Calculated properties

Q: What does v2-sregTM give for tetragonal AgMn2Se4Sn [I-42m, tetragonal]?
A: The net spin moment is 0.00 μB/atom.

Task: estimate the mTASK result for monoclinic C2N2NiSSe [Cm, monoclinic] (spins up-up-down).
Answer: net spin moment 0.10 μB/atom